Calculated properties

A nanosheet of Sb4SeTe5 (P2/m) (1 layer) was studied in r²SCAN+D3(BJ), where its electron affinity equals 4.26 eV.

A neutral Sr vacancy in cubic SrTiO3 (Pm-3m) (40-atom cell) was studied in GGA-PBEsol, where its calculated largest eigenvalue gap in the neighborhood of the Fermi level equals 2.002 eV and its calculated energy separation between the highest filled and lowest empty states equals 0.000 eV. In experiments on undoped SrTiO3 (cubic perovskite, Pm-3m), the band gap is 3.2 eV.

Within r²SCAN+SOC, the (111) surface of In (Im-3m) (8.8 Å film) is found to have a workfunction of 4.02 eV. In experiments on In (I4/mmm), the work function is 4.1 eV.

Within DFT-LDA, PtNiAg2Al6 (Cm) is found to have a lattice parameter a of 12.53 angstrom, a b-axis lattice constant of 4.207 angstrom, a c lattice constant of 7.285 angstrom and a conventional-cell β of 125.5 deg.

Ba2PtAuAs2(11-20) surface (P-6m2) (6.6 Å film) was studied in vdW-DF-cx, where its calculated bandgap energy equals 0.00 eV.

Within DFT-LDA, LaB6(110) surface (Pm-3m) (5.8 Å film) (remark: doubtful: it includes the strain energy of another functional's geometry) is found to have a surface energy of 3.20 J/m².

A neutral vacancy on the iridium sublattice in A15 Nb3Ir (32-atom cell, Ir-rich) was studied in TPSS (remark: doubtful: it includes the strain energy of another functional's geometry), where its E_f equals 5.29 eV.

Within GGA-PBEsol, AgS(010) surface (C2/c) (6.4 Å film) is found to have a workfunction of 4.93 eV.

Within DFT-LDA, the (100) surface of GeSiO4 (P21) (4.3 Å film) (remark: doubtful: it includes the strain energy of another functional's geometry) is found to have a surface energy of 0.57 J/m².

Antimony at the silicon position (site 3 of 3) in Pt4GeSi3 (Pm) (1 in 12) was studied in GGA-PBE, where its DOS within ~0.4 eV of E_F equals 0.279 states/eV per atom.

Within GGA-PBE, SiGe(010) surface (Ama2) (5.5 Å film, hydrogen-capped) is found to have a calculated bandgap energy of 1.95 eV. Experimentally, Si0.5Ge0.5 (alloy, amorphous) has an optical gap of 1.43 eV (film, hydrogenated a-Si,Ge:H, about 50 at.% Ge, magnetron sputtered, Tauc plot).

A nanosheet of InGaS2 (R3m) (2 layers) was studied in PET-OMAD-S+D3(BJ) (machine-learned potential), where its cleavage energy E_cl equals 0.45 J/m².